Formula & Space group & Theory & Calculated band-gap energy [eV] & expt. \\
\hline
trigonal AlInN$_2$ & P3m1 & GW (G0W0 from PBE) & 2.04 & Al0.5In0.5N (alloy, wurtzite, P63mc): optical gap = 2.56 eV (film, sputtered on sapphire, degenerate n-type 10^20-10^21 cm-3, Burstein-Moss shifted) \\